DFT results

monoclinic hafnium dioxide, interstitial Cu complexed with substitutional S on the O site (Cuᵢ–S_O), charge +2, spin 1/2, on the O site with 3 Hf at a mean 2.08 Å, about C1 symmetry, nucleus: Hf with 7 O at 2.06 to 2.21 Å and 1 Cu at 2.61 Å, 2.61 Å from the atom with the most spin; HSE06 hybrid DFT (remark: hardly checked against measurements for such a metal; the isotropic part lacks core polarization); ¹⁷⁷Hf Fermi contact hyperfine interaction -4.67 MHz; ¹⁷⁷Hf anisotropic hyperfine parameter b (A∥ = a + 2b) -0.25 MHz